First-principles data

## Sc<sub>2</sub>GaN<sub>3</sub> (space group I4/mmm)
PET-MAD-S 1.6 (machine-learned potential) results
softest optical mode frequency at q = 0 (negative if unstable): 46.91 1/cm

## CaZrPd<sub>4</sub>P<sub>4</sub> (space group C2/m), under biaxial strain of +1% in the (100) plane
r2SCAN results
atomic volume: 16.2 Å3/atom

## Bi<sub>2</sub>RuAlO<sub>6</sub> (space group P4/mmm)
SevenNet-0 (machine-learned potential) results
atomic volume: 11.9 Å3/atom

## HfTi3Si4 (space group P21/m)
WC results
remark: doubtful: it includes the strain energy of another functional's geometry
total energy minus that of the Pm configuration in which 30% of pairs are unlike: 2.923 meV atom⁻¹

## Si<sub>3</sub>C<sub>2</sub>Ge (space group P3m1)
PBEsol results
E<sub>f</sub>: 0.04 eV/atom

## IrCuAl3 (space group P3m1)
PET-OMat-S (machine-learned potential) results
E<sub>f</sub>: -0.59 eV/atom

## PbSnTi<sub>2</sub>O<sub>6</sub> (space group P4/mmm)
MACE-MPA-0 (machine-learned potential) results
C<sub>44</sub>: 87.91 GPa
Poisson's ratio (Hill): 0.295
isotropic aggregate V<sub>P</sub>: 6.545 km/s
isotropic aggregate V<sub>S</sub>: 3.530 km/s
Debye temperature Θ<sub>D</sub> from the average sound velocity: 506.6 K

## rhombohedral bismuth
MS2 results
remark: doubtful
density of states within about 0.4 eV of the Fermi energy: 0.167 states/eV per atom

## Co<sub>21</sub>Pd<sub>6</sub>Au (space group P4/mmm)
PBE results
E<sub>f</sub>: 0.08 eV/atom

## BeGeCTe (space group I2<sub>1</sub>2<sub>1</sub>2<sub>1</sub>)
PET-MAD-S 1.6 (machine-learned potential) results
atomic volume: 16.8 Å3/atom

## Y<sub>3</sub>Sc<sub>3</sub>FeSb<sub>2</sub> (space group Amm2), ε_[010] = +2%, uniaxial
PBEsol results
atomic volume: 23.7 Å3/atom

## AuBiCl<sub>4</sub> (space group Cmmm)
r²SCAN+D3(BJ) results
atomic volume: 28.5 Å3/atom